Computed values

compound	system	theory	remark	normal expansion at the domain wall, δ_⊥ [pm]
180° DW on (11-20) in wurtzite-type ZnO	armchair inversion domain boundary, +5% biaxial strain perpendicular to the c axis	r2SCAN+rVV10	this method missed its lab check	4